DFT (PBEsol) predicts that a neutral V_Mg center (next to 2 Bi and 10 Mg) in Mg8Bi (I4/mmm, no. 139) (supercell of 72 atoms, under magnesium-rich conditions) has a formation energy of 0.6 eV.
DFT (r2SCAN) gives TiPdAl (P63/mmc, no. 194) a formation energy of -0.7 eV/atom.
DFT (PBEsol) gives the (11-20) surface plane of NaTbSe2 (R-3m, no. 166) (t_film = 8.2 Å) a surface energy of 0.7 J/m2.
MEAM (force field) predicts that the (001) surface of Pd4Ni (I4/mmm) (9.3 Å film) has a surface energy of 1.7 J/m2.
DFT (PBEsol) gives the (100) surface plane of NaSr3Sb2H (Immm, no. 71) (t_film = 4.7 Å) a surface energy of 0.6 J/m2.
HISS gives the (110) surface of SrCaAg (C2/m) (8.1 Å film) (remark: doubtful: it includes the strain energy of another functional's geometry) a surface energy of 0.6 J/m2.
HISS gives a neutral V_Mg center in MgZnO2 (P-4m2, no. 115) (32-site supercell) a calculated gap between filled and empty levels of 1.531 eV, a net spin moment of the cell of 2 μB and a largest spin moment on one atom of 0.483 μB.
DFT (r2SCAN) predicts that a nanosheet of NiSe2 (P-3m1, no. 164) (3-layer slab) has a work function of 5.2 eV.
DFT (r2SCAN) gives a Mg_Mn center in Heusler MnCo2Ge (site fraction 1/8) a substitution energy of 1.2 eV.
hybrid DFT (HSE06) gives a Mn_Ta center in L12 TaIr3 (site fraction 1/8) a density of states within about 0.4 eV of the Fermi level of 0.303 states/eV per atom, a spin polarisation near the Fermi level of 12.68 %, a net spin moment of the cell of 4.376 μB and a largest spin moment on one atom of 4.295 μB.
DFT (PBEsol) predicts that the (001) surface plane of LiPrO2 (P21/c, no. 14) (t_film = 5.5 Å) has a net magnetic moment of 0.5 μB/atom.
DFT (PBEsol) predicts that a Ta_Nb center in PbNbF6 (Fm-3m, no. 225) (site fraction 1/4) has a substitution energy of -0.1 eV.
DFT (PBEsol) gives a P_Ge center (site 2 of 3) in Ge2Si (C2221, no. 20) (site fraction 1/32) a substitution energy of 0.3 eV.
DFT (r2SCAN) gives Sb substituting for Sn in SnSi4 (Imm2) (1 in 10) a calculated widest gap near the Fermi level of 0.267 eV and a calculated gap between filled and empty levels of 0.000 eV.
hybrid DFT (HSE06) predicts that SiGe3C4 (Cm) has a calculated band gap of 2.9 eV.
GAM predicts that K2PbMoWO8 (R3m, no. 160) has a formation energy of -1.8 eV/atom.